Simulation summary

## gaseous HfF3(NH2)⁻, doublet, anion of: amidotrifluorohafnium
ωB97X-D3(BJ) results
shortest Hf-F distance (center to ligand): 1.979 Å
longest Hf-F distance (center to ligand): 1.989 Å
Hf-N distance: 2.088 Å
smallest F-Hf-F angle: 93 degrees
largest F-Hf-F angle: 173 degrees
smallest F-Hf-N angle: 89 degrees

## gaseous HfF4(PH3)⁻, doublet, anion of: tetrafluoro(phosphine)hafnium
ωB97X-D3(BJ) results
shortest Hf-F distance (center to ligand): 1.970 Å
longest Hf-F distance (center to ligand): 1.986 Å
Hf-P distance: 2.675 Å
smallest F-Hf-F angle: 93 degrees
largest F-Hf-F angle: 163 degrees
smallest F-Hf-P angle: 83 degrees

## gaseous HfF4(thf), name: tetrafluoro(tetrahydrofuran)hafnium
ωB97X-D3(BJ) results
shortest Hf-F distance (center to ligand): 1.918 Å
longest Hf-F distance (center to ligand): 1.929 Å
Hf-O distance: 2.284 Å
smallest F-Hf-F angle: 99 degrees
largest F-Hf-F angle: 121 degrees
smallest F-Hf-O angle: 80 degrees

## gaseous HfF4(OMe2), name: (dimethyl ether)tetrafluorohafnium
ωB97X-D3(BJ) results
shortest Hf-F distance (center to ligand): 1.915 Å
longest Hf-F distance (center to ligand): 1.928 Å
Hf-O distance: 2.330 Å
smallest F-Hf-F angle: 99 degrees
largest F-Hf-F angle: 120 degrees
smallest F-Hf-O angle: 80 degrees

## gaseous HfF4(NHMe2)⁻, doublet, anion of: (dimethylamine)tetrafluorohafnium
ωB97X-D3(BJ) results
remark: the ion is at best metastable
shortest Hf-F distance (center to ligand): 1.960 Å
longest Hf-F distance (center to ligand): 2.018 Å
Hf-N distance: 2.449 Å
smallest F-Hf-F angle: 90 degrees
largest F-Hf-F angle: 166 degrees
smallest F-Hf-N angle: 73 degrees